Within DFT (r2SCAN), Pt7Ni2 (P-31m, #162) is found to have an enthalpy of formation of -0.1 eV/atom. Within DFT (r2SCAN), Al2Zn2O5 (C2/m, #12) is found to have a crystal density of 5.16 g/cm^3, an energy above the convex hull of competing phases of 104 meV/atom and a cohesive energy (E_coh) of 5.22 eV/atom. Zr5O3 (Cm, #8) was studied in DFT (r2SCAN), where its volume per atom equals 15 Å^3/atom. Within DFT (PBEsol), Ga2CuCo3Ti2 (P42/mcm, #132) is found to have a crystal density of 8.08 g/cm^3, an energy above the convex hull of competing phases of 20 meV/atom and a Fermi-level density of states of 0.52 per eV per atom. Within DFT (r2SCAN), Zr7Ir2B10 (Cmmm) is found to have an enthalpy of formation of -1.0 eV/atom. Sn2SrO5 (P212121, #19) was studied in DFT (r2SCAN), where its magnetic moment equals 0.0 Bohr magnetons per atom. Co3B7O13I (R3c, #161) was studied in r2SCAN+U, where its crystal density equals 4.33 g/cm^3 and its energy above the convex hull of competing phases equals -20 meV/atom. Zr2NiAs2 (P63/mmc) was studied in DFT (r2SCAN), where its volume per atom equals 18 Å^3/atom. SnNiSb2S6 (P21/c, #14) was studied in r2SCAN+rVV10, where its largest atomic magnetic moment equals 1.38 μB, its saturation magnetization equals 0.00 T and its E(lowest non-FM order) − E(FM) equals -11 meV per magnetic atom. Within DFT (r2SCAN), IrReTi2 (P4/mmm, #123) is found to have an enthalpy of formation of -0.8 eV/atom. In3FeCaO4 (R-3m, #166) was studied in DFT (r2SCAN) (remark: the magnetic order is undecided), where its magnetic moment equals 0.0 Bohr magnetons per atom. PbBa3Te4 (Pm-3m, #221) was studied in r2SCAN+rVV10, where its crystal density equals 5.69 g/cm^3, its energy above the convex hull of competing phases equals 36 meV/atom and its cohesive energy (E_coh) equals 4.13 eV/atom. Within r2SCAN+rVV10, AuP (P21/c, #14) is found to have a volume per atom of 23 Å^3/atom. FeLaSiH (Pnma, #62) was studied in DFT (r2SCAN), where its elastic shear modulus equals 45 GPa and its modulus of elasticity equals 113 GPa. Within r2SCAN+rVV10, IrSF (Pnma) is found to have a volume per atom of 15 Å^3/atom. WAg2CaS4 (Pca21, #29) was studied in DFT (r2SCAN), where its crystal density equals 5.49 g/cm^3, its energy above the convex hull of competing phases equals 43 meV/atom and its cohesive energy (E_coh) equals 4.41 eV/atom.